First-principles data

Calculations on a 2D slab of ordered NbS1.5Te0.5 (+1.6% uniaxial strain along the shortest lattice vector) with HSE06 hybrid DFT (remark: doubtful) yield a workfunction of 6.0 eV.
With r2SCAN+rVV10, we obtain for a 2D slab of TaZrHfS6 (-1.2% in-plane biaxial strain) (remark: doubtful) a workfunction of 5.3 eV.
With r2SCAN meta-GGA, we obtain for a 2D slab of SnTiTeS3 (remark: doubtful) a workfunction of 5.8 eV.
With WC, we obtain for a 2D slab of VOCl (vanadium oxymonochloride) (+1.2% in-plane biaxial strain) a workfunction of 5.3 eV.
With r2SCAN meta-GGA, we obtain for a 2D slab of ReSeTe a workfunction of 4.4 eV.
With r2SCAN meta-GGA, we obtain for a 2D slab of SnNbSe4 (+1% in-plane biaxial strain) a workfunction of 5.6 eV.
Calculations on a sheet of NbS2 (+1% uniaxial strain in its plane, at right angles to a shortest lattice vector) with DFT (PBEsol) yield a workfunction of 5.3 eV.
Calculations on a 2D slab of ReOsO6 with r2SCAN meta-GGA (remark: doubtful) yield a workfunction of 6.0 eV.
Calculations on a 2D slab of VF3 (vanadium trifluoride) with r2SCAN meta-GGA yield a workfunction of 6.3 eV.
Calculations on a 2D slab of TaS2 (tantalum disulphide) (uniaxial ΔL/L0 = -1.2% along the in-plane direction orthogonal to a shortest lattice vector) with DFT (PBEsol) yield a workfunction of 5.9 eV.
With SCAN+rVV10, we obtain for a 2D slab of ordered GeS1.5Te0.5 a workfunction of 5.4 eV.